Calculated properties

compound	space group	theory	B0 [GPa]
Si7C4Ge3	R3	PBEsol	135
K4I3Cl	Pm-3m	PBEsol	14
Ti4VPd3	P4/mmm	PBEsol	167
Mn4Rh8Al3Si	Pm-3m	SevenNet-0 (machine-learned potential)	216
CoCu3	C2/m	MACE-MPA-0 (machine-learned potential)	145
In2AlGa3As4Sb2	P1	r²SCAN	61
ScCoFeGe2	I-4m2	SevenNet-l3i5 (machine-learned potential)	127
Ti4AlSb	C2/m	PBEsol	125